Simulation summary

Calculations on an O atom (neighbours Ga at 1.79 Å (which has 4 O), Ga at 1.79 Å (4 O)) in Ga₂O₃ in the amorphous phase (quenched, defect-free, sample ID 2, 1 eV broadening applied, energy calibrant: measured ZnO peak) with r2SCAN with a full core hole (remark: not checked against measurements; a learned potential made the glass) yield an O K-edge XAS peak cross-section (1st of 3 peaks) of 1.26 Mb, a σ_abs at O K-edge peak 2 of 3 of 0.60 Mb and a σ_abs at the 3rd of 3 O K-edge peaks of 0.45 Mb. With r2SCAN with half a core hole, we obtain for an O atom (of a hydroxyl; neighbours In at 2.18 Å (which has 5 O), In at 2.19 Å (5 O), In at 2.29 Å (7 O); H at 1.001 Å; 1.0 Å from the defect) at interstitial H (charge +1; as a hydroxyl; nearest metals In at 2.5 Å, In at 2.5 Å, In at 2.7 Å, In at 2.8 Å and In at 2.9 Å) in In₂O₃ in the amorphous phase (1 eV line broadening, absolute energy scale set by the measured peak of ZnO) (remark: not checked against measurements; a learned potential made the glass) an O K-edge XAS peak cross-section (1st of 2 peaks) of 0.85 Mb and a σ_abs at O K-edge peak 2 of 2 of 1.42 Mb. With r2SCAN with half a core hole, we obtain for an O atom (neighbours Zn at 1.97 Å (which has 4 O), Zn at 2.08 Å (5 O), In at 2.12 Å (5 O), In at 2.21 Å (6 O)) in non-crystalline In–Ga–Zn oxide with [In]:[Ga]:[Zn] = 4:1:1 (quenched, defect-free, sample ID 4, 1 eV broadening applied, energy calibrant: measured ZnO peak) (remark: not checked against measurements; a learned potential made the glass) an O K-edge XAS peak cross-section (1st of 2 peaks) of 1.04 Mb and a σ_abs at O K-edge peak 2 of 2 of 1.24 Mb. With r2SCAN with half a core hole, we obtain for an O atom (of a hydroxyl; neighbours Zn at 1.99 Å (which has 4 O), In at 2.13 Å (5 O), Zn at 2.41 Å (5 O); H at 1.000 Å; 1.0 Å from the defect) at interstitial H (charge +1; as a hydroxyl; nearest metals Zn at 2.4 Å, Zn at 2.4 Å, In at 2.6 Å, Zn at 2.8 Å and Zn at 2.9 Å) in amorphous In-Ga-Zn oxide (In:Ga:Zn = 3:1:1) (1 eV broadening, energy scale calibrated to ZnO's measured peak) (remark: not checked against measurements; a learned potential made the glass) an O K-edge XAS peak cross-section (1st of 4 peaks) of 0.64 Mb, a σ_abs at O K-edge peak 2 of 4 of 1.16 Mb, a σ_abs at the 3rd of 4 O K-edge peaks of 1.25 Mb and an oxygen K-edge X-ray absorption cross section at peak 4 of 4 of 0.51 Mb. Calculations on an O atom (neighbours Ga at 1.82 Å (which has 4 O), Ga at 1.97 Å (4 O), In at 2.13 Å (6 O), Zn at 2.30 Å (5 O)) in non-crystalline In–Ga–Zn oxide with [In]:[Ga]:[Zn] = 2:2:1 (quenched, defect-free, sample ID 4, 1 eV broadening applied, energy calibrant: measured ZnO peak) with r2SCAN with half a core hole (remark: not checked against measurements; a learned potential made the glass) yield an O K-edge XAS peak cross-section (1st of 4 peaks) of 1.07 Mb, a σ_abs at O K-edge peak 2 of 4 of 0.99 Mb, a σ_abs at the 3rd of 4 O K-edge peaks of 0.60 Mb and an oxygen K-edge X-ray absorption cross section at peak 4 of 4 of 0.53 Mb. Calculations on an O atom (of a hydroxyl; neighbours Zn at 1.98 Å (which has 4 O), In at 2.28 Å (5 O); H at 0.987 Å; 0.99 Å from the defect) at interstitial H (charge +1; as a hydroxyl; nearest metals Zn at 2.3 Å, In at 2.7 Å, Zn at 2.7 Å, Zn at 2.8 Å and In at 2.8 Å) in a-InZnO (In:Zn = 1:3) (1 eV line broadening, absolute energy scale set by the measured peak of ZnO) with r2SCAN with a full core hole (remark: not checked against measurements; a learned potential made the glass) yield an O K-edge XAS peak cross-section (1st of 2 peaks) of 0.69 Mb and a σ_abs at O K-edge peak 2 of 2 of 1.46 Mb. Calculations on an O atom (neighbours Zn at 1.99 Å (which has 4 O), Zn at 2.05 Å (4 O), In at 2.12 Å (5 O), In at 2.20 Å (6 O)) in non-crystalline In–Ga–Zn oxide with [In]:[Ga]:[Zn] = 5:1:6 (quenched, defect-free, sample ID 1, 1 eV broadening applied, energy calibrant: measured ZnO peak) with LAK with a full core hole on r2SCAN geometries (remark: not checked against measurements; a learned potential made the glass) yield an O K-edge XAS peak cross-section (1st of 2 peaks) of 1.19 Mb and a σ_abs at O K-edge peak 2 of 2 of 0.72 Mb. Calculations on an O atom (neighbours Ga at 1.87 Å (which has 4 O), Zn at 1.95 Å (4 O), Zn at 2.10 Å (4 O), Zn at 2.11 Å (4 O)) in non-crystalline In–Ga–Zn oxide with [In]:[Ga]:[Zn] = 1:3:6 (quenched, defect-free, sample ID 4, 1 eV broadening applied, energy calibrant: measured ZnO peak) with r2SCAN with half a core hole (remark: not checked against measurements; a learned potential made the glass) yield an O K-edge XAS peak cross-section (1st of 3 peaks) of 1.35 Mb, a σ_abs at O K-edge peak 2 of 3 of 1.01 Mb and a σ_abs at the 3rd of 3 O K-edge peaks of 0.50 Mb.